{"formula": "O interstitial in amorphous InGaZnO₄ (cooling rate 270 K/ps)", "case": "at a site where it rests at charge 0 as a peroxide ion, with O bonded to Ga at 1.90 Å, Ga at 2.04 Å, and O bonded to In at 2.31 Å, Zn at 2.31 Å, In at 2.63 Å", "xc": "DD-PBE0", "remark": "a learned potential made the glass; not checked against measurements, and a related check on crystals missed; a single hole may be bound too weakly; one site in one model", "effective correlation energy U [eV]": -1.28}